DFT results

compound & symmetry & case & theory & minimum optical phonon frequency ω$_{min}$ at the Γ point (imaginary modes negative) [cm^-1] \\
\hline
cadmium oxide & I4/m & ε_[100] = +1.2%, uniaxial & PET-OMAD-S (machine-learned potential) & 36.81 \\
AlTi$_{2}$ & P-62m & - & DFT-HSE06 & 195.8 \\